Simulation summary

Within r²SCAN+rVV10, ZrCl3 (space group C2/m) is found to have a phonon contribution to the Helmholtz free energy (T = 50 K) of 34 meV/atom, a phonon contribution to the Helmholtz free energy (T = 100 K) of 30 meV/atom, a phonon contribution to the Helmholtz free energy (T = 200 K) of 11 meV/atom, a phonon contribution to the Helmholtz free energy (T = 298 K) of -18 meV/atom, a phonon contribution to the Helmholtz free energy (T = 600 K) of -149 meV/atom and a phonon contribution to the Helmholtz free energy (T = 1000 K) of -383 meV/atom. Ba4Nb2O9 (space group P63/m) was studied in r²SCAN, where its phonon contribution to the Helmholtz free energy (T = 50 K) equals 52 meV/atom, its phonon contribution to the Helmholtz free energy (T = 100 K) equals 48 meV/atom, its phonon contribution to the Helmholtz free energy (T = 200 K) equals 33 meV/atom, its phonon contribution to the Helmholtz free energy (T = 298 K) equals 9 meV/atom, its phonon contribution to the Helmholtz free energy (T = 600 K) equals -103 meV/atom and its phonon contribution to the Helmholtz free energy (T = 1000 K) equals -309 meV/atom. Pd2In (space group Pnma) was studied in r²SCAN, where its phonon contribution to the Helmholtz free energy (T = 50 K) equals 22 meV/atom, its phonon contribution to the Helmholtz free energy (T = 100 K) equals 17 meV/atom, its phonon contribution to the Helmholtz free energy (T = 200 K) equals -8 meV/atom, its phonon contribution to the Helmholtz free energy (T = 298 K) equals -44 meV/atom, its phonon contribution to the Helmholtz free energy (T = 600 K) equals -199 meV/atom and its phonon contribution to the Helmholtz free energy (T = 1000 K) equals -465 meV/atom. Within r²SCAN, Ba2Nb15O32 (space group R-3) is found to have a phonon contribution to the Helmholtz free energy (T = 50 K) of 64 meV/atom, a phonon contribution to the Helmholtz free energy (T = 100 K) of 63 meV/atom, a phonon contribution to the Helmholtz free energy (T = 200 K) of 53 meV/atom, a phonon contribution to the Helmholtz free energy (T = 298 K) of 37 meV/atom, a phonon contribution to the Helmholtz free energy (T = 600 K) of -51 meV/atom and a phonon contribution to the Helmholtz free energy (T = 1000 K) of -223 meV/atom. B2 ScMg (space group Pm-3m) was studied in r²SCAN, where its phonon contribution to the Helmholtz free energy (T = 50 K) equals 34 meV/atom, its phonon contribution to the Helmholtz free energy (T = 100 K) equals 31 meV/atom, its phonon contribution to the Helmholtz free energy (T = 200 K) equals 14 meV/atom, its phonon contribution to the Helmholtz free energy (T = 298 K) equals -13 meV/atom, its phonon contribution to the Helmholtz free energy (T = 600 K) equals -139 meV/atom and its phonon contribution to the Helmholtz free energy (T = 1000 K) equals -365 meV/atom. Within r²SCAN, CaGe(PO4)2 (space group C2/c) is found to have a phonon contribution to the Helmholtz free energy (T = 50 K) of 94 meV/atom, a phonon contribution to the Helmholtz free energy (T = 100 K) of 93 meV/atom, a phonon contribution to the Helmholtz free energy (T = 200 K) of 87 meV/atom, a phonon contribution to the Helmholtz free energy (T = 298 K) of 75 meV/atom, a phonon contribution to the Helmholtz free energy (T = 600 K) of 6 meV/atom and a phonon contribution to the Helmholtz free energy (T = 1000 K) of -135 meV/atom. La6SbO12 (space group R-3) was studied in r²SCAN, where its phonon contribution to the Helmholtz free energy (T = 50 K) equals 49 meV/atom, its phonon contribution to the Helmholtz free energy (T = 100 K) equals 46 meV/atom, its phonon contribution to the Helmholtz free energy (T = 200 K) equals 34 meV/atom, its phonon contribution to the Helmholtz free energy (T = 298 K) equals 12 meV/atom, its phonon contribution to the Helmholtz free energy (T = 600 K) equals -94 meV/atom and its phonon contribution to the Helmholtz free energy (T = 1000 K) equals -293 meV/atom. La4N2Se2S (space group C2/m) was studied in r²SCAN, where its phonon contribution to the Helmholtz free energy (T = 50 K) equals 35 meV/atom, its phonon contribution to the Helmholtz free energy (T = 100 K) equals 31 meV/atom, its phonon contribution to the Helmholtz free energy (T = 200 K) equals 11 meV/atom, its phonon contribution to the Helmholtz free energy (T = 298 K) equals -19 meV/atom, its phonon contribution to the Helmholtz free energy (T = 600 K) equals -154 meV/atom and its phonon contribution to the Helmholtz free energy (T = 1000 K) equals -390 meV/atom. Bi2Sn2Se5 (space group P-3m1) was studied in r²SCAN+rVV10, where its phonon contribution to the Helmholtz free energy (T = 50 K) equals 16 meV/atom, its phonon contribution to the Helmholtz free energy (T = 100 K) equals 9 meV/atom, its phonon contribution to the Helmholtz free energy (T = 200 K) equals -22 meV/atom, its phonon contribution to the Helmholtz free energy (T = 298 K) equals -65 meV/atom, its phonon contribution to the Helmholtz free energy (T = 600 K) equals -240 meV/atom and its phonon contribution to the Helmholtz free energy (T = 1000 K) equals -533 meV/atom. Within r²SCAN, T2-MgAl2C2 is found to have a phonon contribution to the Helmholtz free energy (T = 50 K) of 81 meV/atom, a phonon contribution to the Helmholtz free energy (T = 100 K) of 80 meV/atom, a phonon contribution to the Helmholtz free energy (T = 200 K) of 75 meV/atom, a phonon contribution to the Helmholtz free energy (T = 298 K) of 64 meV/atom, a phonon contribution to the Helmholtz free energy (T = 600 K) of -4 meV/atom and a phonon contribution to the Helmholtz free energy (T = 1000 K) of -147 meV/atom. Within r²SCAN, t-sodium thioantimonate is found to have a phonon contribution to the Helmholtz free energy (T = 50 K) of 30 meV/atom, a phonon contribution to the Helmholtz free energy (T = 100 K) of 26 meV/atom, a phonon contribution to the Helmholtz free energy (T = 200 K) of 4 meV/atom, a phonon contribution to the Helmholtz free energy (T = 298 K) of -28 meV/atom, a phonon contribution to the Helmholtz free energy (T = 600 K) of -169 meV/atom and a phonon contribution to the Helmholtz free energy (T = 1000 K) of -416 meV/atom. Within r²SCAN+rVV10, Mg2SnSiAs4 (space group I-4) is found to have a phonon contribution to the Helmholtz free energy (T = 50 K) of 37 meV/atom, a phonon contribution to the Helmholtz free energy (T = 100 K) of 33 meV/atom, a phonon contribution to the Helmholtz free energy (T = 200 K) of 16 meV/atom, a phonon contribution to the Helmholtz free energy (T = 298 K) of -12 meV/atom, a phonon contribution to the Helmholtz free energy (T = 600 K) of -139 meV/atom and a phonon contribution to the Helmholtz free energy (T = 1000 K) of -365 meV/atom. Within r²SCAN, Ca2MgPtO6 (space group P21/c) is found to have a phonon contribution to the Helmholtz free energy (T = 50 K) of 63 meV/atom, a phonon contribution to the Helmholtz free energy (T = 100 K) of 62 meV/atom, a phonon contribution to the Helmholtz free energy (T = 200 K) of 53 meV/atom, a phonon contribution to the Helmholtz free energy (T = 298 K) of 37 meV/atom, a phonon contribution to the Helmholtz free energy (T = 600 K) of -49 meV/atom and a phonon contribution to the Helmholtz free energy (T = 1000 K) of -220 meV/atom. Within r²SCAN, CaCu5-type LaCu5 is found to have a phonon contribution to the Helmholtz free energy (T = 50 K) of 25 meV/atom, a phonon contribution to the Helmholtz free energy (T = 100 K) of 20 meV/atom, a phonon contribution to the Helmholtz free energy (T = 200 K) of -2 meV/atom, a phonon contribution to the Helmholtz free energy (T = 298 K) of -36 meV/atom, a phonon contribution to the Helmholtz free energy (T = 600 K) of -183 meV/atom and a phonon contribution to the Helmholtz free energy (T = 1000 K) of -437 meV/atom. scandium carbodiimide (space group R-3c) was studied in r²SCAN, where its phonon contribution to the Helmholtz free energy (T = 50 K) equals 112 meV/atom, its phonon contribution to the Helmholtz free energy (T = 100 K) equals 111 meV/atom, its phonon contribution to the Helmholtz free energy (T = 200 K) equals 104 meV/atom, its phonon contribution to the Helmholtz free energy (T = 298 K) equals 91 meV/atom, its phonon contribution to the Helmholtz free energy (T = 600 K) equals 21 meV/atom and its phonon contribution to the Helmholtz free energy (T = 1000 K) equals -121 meV/atom. NaLiSi2O5·2H2O (space group C2/c) was studied in r²SCAN, where its phonon contribution to the Helmholtz free energy (T = 50 K) equals 147 meV/atom, its phonon contribution to the Helmholtz free energy (T = 100 K) equals 146 meV/atom, its phonon contribution to the Helmholtz free energy (T = 200 K) equals 140 meV/atom, its phonon contribution to the Helmholtz free energy (T = 298 K) equals 128 meV/atom, its phonon contribution to the Helmholtz free energy (T = 600 K) equals 63 meV/atom and its phonon contribution to the Helmholtz free energy (T = 1000 K) equals -68 meV/atom. C2H12FeN10O6 (space group P-1) was studied in r²SCAN+rVV10, where its phonon contribution to the Helmholtz free energy (T = 50 K) equals 190 meV/atom, its phonon contribution to the Helmholtz free energy (T = 100 K) equals 189 meV/atom, its phonon contribution to the Helmholtz free energy (T = 200 K) equals 184 meV/atom, its phonon contribution to the Helmholtz free energy (T = 298 K) equals 174 meV/atom, its phonon contribution to the Helmholtz free energy (T = 600 K) equals 123 meV/atom and its phonon contribution to the Helmholtz free energy (T = 1000 K) equals 15 meV/atom. β-Ti2Se was studied in r²SCAN, where its phonon contribution to the Helmholtz free energy (T = 50 K) equals 39 meV/atom, its phonon contribution to the Helmholtz free energy (T = 100 K) equals 37 meV/atom, its phonon contribution to the Helmholtz free energy (T = 200 K) equals 24 meV/atom, its phonon contribution to the Helmholtz free energy (T = 298 K) equals 1 meV/atom, its phonon contribution to the Helmholtz free energy (T = 600 K) equals -113 meV/atom and its phonon contribution to the Helmholtz free energy (T = 1000 K) equals -322 meV/atom. Hf2ZrN4 (space group Cmcm) was studied in r²SCAN, where its phonon contribution to the Helmholtz free energy (T = 50 K) equals 67 meV/atom, its phonon contribution to the Helmholtz free energy (T = 100 K) equals 65 meV/atom, its phonon contribution to the Helmholtz free energy (T = 200 K) equals 56 meV/atom, its phonon contribution to the Helmholtz free energy (T = 298 K) equals 39 meV/atom, its phonon contribution to the Helmholtz free energy (T = 600 K) equals -48 meV/atom and its phonon contribution to the Helmholtz free energy (T = 1000 K) equals -219 meV/atom. Within r²SCAN+rVV10, CaY2S4 (space group Fd-3m) is found to have a phonon contribution to the Helmholtz free energy (T = 50 K) of 36 meV/atom, a phonon contribution to the Helmholtz free energy (T = 100 K) of 33 meV/atom, a phonon contribution to the Helmholtz free energy (T = 200 K) of 17 meV/atom, a phonon contribution to the Helmholtz free energy (T = 298 K) of -10 meV/atom, a phonon contribution to the Helmholtz free energy (T = 600 K) of -134 meV/atom and a phonon contribution to the Helmholtz free energy (T = 1000 K) of -357 meV/atom. Within r²SCAN, Sr3Ce2PaN6 (space group C2/m) is found to have a phonon contribution to the Helmholtz free energy (T = 50 K) of 42 meV/atom, a phonon contribution to the Helmholtz free energy (T = 100 K) of 39 meV/atom, a phonon contribution to the Helmholtz free energy (T = 200 K) of 25 meV/atom, a phonon contribution to the Helmholtz free energy (T = 298 K) of 1 meV/atom, a phonon contribution to the Helmholtz free energy (T = 600 K) of -114 meV/atom and a phonon contribution to the Helmholtz free energy (T = 1000 K) of -324 meV/atom. aluminum phosphite (space group P63/m) was studied in r²SCAN, where its phonon contribution to the Helmholtz free energy (T = 50 K) equals 130 meV/atom, its phonon contribution to the Helmholtz free energy (T = 100 K) equals 129 meV/atom, its phonon contribution to the Helmholtz free energy (T = 200 K) equals 124 meV/atom, its phonon contribution to the Helmholtz free energy (T = 298 K) equals 114 meV/atom, its phonon contribution to the Helmholtz free energy (T = 600 K) equals 56 meV/atom and its phonon contribution to the Helmholtz free energy (T = 1000 K) equals -66 meV/atom. Within r²SCAN+rVV10, Ca2Cu (space group Pnma) is found to have a phonon contribution to the Helmholtz free energy (T = 50 K) of 23 meV/atom, a phonon contribution to the Helmholtz free energy (T = 100 K) of 18 meV/atom, a phonon contribution to the Helmholtz free energy (T = 200 K) of -5 meV/atom, a phonon contribution to the Helmholtz free energy (T = 298 K) of -41 meV/atom, a phonon contribution to the Helmholtz free energy (T = 600 K) of -192 meV/atom and a phonon contribution to the Helmholtz free energy (T = 1000 K) of -453 meV/atom. Within r²SCAN, chalcopyrite BeGeAs2 is found to have a phonon contribution to the Helmholtz free energy (T = 50 K) of 49 meV/atom, a phonon contribution to the Helmholtz free energy (T = 100 K) of 46 meV/atom, a phonon contribution to the Helmholtz free energy (T = 200 K) of 33 meV/atom, a phonon contribution to the Helmholtz free energy (T = 298 K) of 11 meV/atom, a phonon contribution to the Helmholtz free energy (T = 600 K) of -97 meV/atom and a phonon contribution to the Helmholtz free energy (T = 1000 K) of -298 meV/atom.